Simulation summary

Compound  Space group  Functional  Remark  Total magnetic moment per atom [Bohr magnetons per atom]
Zn3Mn  C222  PBE  -  0.00
Ac2MgO4  I4/mmm  r²SCAN+U+rVV10  -  0.00
CsMn2O4  I-4  r²SCAN+U  -  1.00
SnPtTm  P-62m  PBE  4f moments left out  0.00
Cu4MgGd  F-43m  r2SCAN  -  0.00
H3O5BeAs  P1  r2SCAN  -  0.00
TiCuTlTe3  P21/m  r2SCAN  -  0.00
NiBaS2  P4/nmm  PBE  -  0.00
MoCu2Se4  P-42c  r²SCAN+rVV10  -  0.00
CuSO4  Pnma  r²SCANh  -  0.00
TaLi3S4  P63mc  r2SCAN  -  0.00
LuRbSeBr2  Pnma  r²SCAN+rVV10  -  0.00
Pd2Yb  Fd-3m  r2SCAN  -  0.00
PtPd2Cu3Tl2O8  Pmm2  r²SCAN+rVV10  -  0.00
Zn2LaNa2P3  I4/mmm  r²SCAN+rVV10  -  0.00
Y3Pt4Si4  P-4m2  r2SCAN  -  0.00
AuBr  Cmcm  r²SCAN+D4  -  0.00
Al3ZnPt  P3m1  PBE  -  0.00
Fe3Ni3Se5S3  Cm  r2SCAN  -  0.01
PtPdI8  I41  r²SCAN+rVV10  -  0.00
Re3WHf2  Ama2  r2SCAN  -  0.00
MoBe2ZnN4  P21  r2SCAN  -  0.00
Cr5Cs12O16F7  R3  HSE06  -  0.07
CoLiO2  Cccm  r²SCAN+U  -  0.00
Tl2CrTiCl6  C2/m  r2SCAN  -  0.00
LiBiF4  I41/a  PBE  -  0.00
Li5AsSe  R3m  r²SCAN+rVV10  -  0.00
TiVO4  Cmmm  HSE06  -  0.17
GeN2H2  Fdd2  r2SCAN  -  0.00
YO  R-3m  PBE  -  0.00
K2Si4S9  P1  r2SCAN  -  0.00
HfFeI3Cl3  Pmn21  r²SCAN+rVV10  -  0.00